DFT results

r²SCAN run on TmCoC (P4_2/mmc) (remark: metallic, and in good metals electrons carry most of the heat) finished: bulk over shear modulus = 2.04, longitudinal sound speed = 5.12 km/s, transverse sound speed = 2.79 km/s, mean sound speed = 3.11 km/s, Debye temperature = 379 K, minimum lattice thermal conductivity = 1.0 W/(m K)
r²SCAN run on Ca2Cu3ZnAl4 (P-4m2) finished: states at the Fermi level = 0.41 per eV per atom
r²SCAN+rVV10 run on 2H-NbSe2 (P63/mmc) finished: mean Bader basin volume (Nb) = 13.9 Å³, mean Bader basin volume (Se) = 26.5 Å³
r²SCAN run on CaRh2Sn4 (Pnma) finished: states at Fermi level with spin-orbit coupling = 0.30 per eV per atom